Compound & Space group & Method & Result \\
\hline
HfTi2Fe & Immm & LAK & density of states N(E) averaged over approximately EF ± 0.2 eV 0.803 states/eV per atom; mean magnitude of the group velocity on the Fermi surface 2.521 10⁵ m/s \\
wurtzite ZnS & P63mc & HISS & min. optical phonon freq. at Γ (imag. as negative) 75.89 1/cm \\